Calculated properties

Mo1 Se8 Ta3 in Pm; optB86b-vdW; D_calc: 8.17 g/cm^3; E_compound − E_competing phases: 10 meV per atom; total density of states (TDOS) at EF: 0.71 per eV per atom
Bi2 Pb2 Se5 in P-3m1; hybrid DFT (HSE06); calculated energy gap: 0.92 eV
O20 Sn7 Ti3 in Cmmm; DFT (r2SCAN); D_calc: 6.18 g/cm^3; E_compound − E_competing phases: 30 meV per atom; cohesive energy of the solid: 5.40 eV per atom
B4 Mo1 Sc1 in Pmma; DFT (r2SCAN); shear modulus G: 221 GPa; E-modulus: 512 GPa
Ag1 Ga1 Hg2 Te4 in I-42m; DFT (r2SCAN); cell volume per atom: 33.0 A^3/atom
Si1 Ta1 Tm1 in P4/nmm; DFT (r2SCAN); shear modulus G: 62 GPa; E-modulus: 158 GPa
Ni3 Ti4 in R-3; DFT (r2SCAN); majority-minus-minority spin polarisation of the current: 0.00 %; ħω_p (minimum over directions): 1.66 eV; maximum directional plasma frequency ωp,max: 2.72 eV; ρλ: 20.7 10⁻¹⁶ Ω m²; ρ × λ (best axis): 12.2 10⁻¹⁶ Ω m²; (ρλ)_max (worst axis): 31.6 10⁻¹⁶ Ω m²
B4 Hf3 Mo1 W2 in Amm2; DFT (r2SCAN); incompressibility: 248 GPa
Fe3 Mn1 Nb8 O24 in P2; r²SCAN+U; formation energy: -2.75 eV per atom
As4 Cd2 Ge1 Sn1 in I-4; r²SCAN+rVV10; incompressibility: 61 GPa
ZnMnSi2O6 in C2/c; DFT (r2SCAN); largest atomic magnetic moment: 4.07 μ_B; volume magnetization μ0M: 0.00 T; energy advantage of parallel spin alignment over the best alternative arrangement: -1 meV per magnetic atom
Ga3 Li1 Mg3 (0 0 1) surface in C2/m; DFT (r2SCAN); work function φ: 3.70 eV
Cu4 Fe1 Pd15 in P4/mmm; r²SCAN, with independent particles; imaginary part of the film's refractive index at 193 nm: 1.53; refractive index n of the film at 193 nm: 0.93
Cr1 O6 Sb1 Sn1 in P42nm; HSE06, on the structure from r²SCAN+U, of the electrons alone, at long wavelengths; refraction index: 2.049; birefringence Δn: 0.129
C4 Hf6 Pt1 in C2/m; DFT (r2SCAN); D_calc: 13.15 g/cm^3; E_compound − E_competing phases: 319 meV per atom; cohesive energy of the solid: 7.50 eV per atom; total density of states (TDOS) at EF: 0.36 per eV per atom
Ag1 Cd1 Cu1 Se4 Sn1 (2 1 3) surface in I-4; r²SCAN+rVV10; surface energy γ: 0.56 J/m^2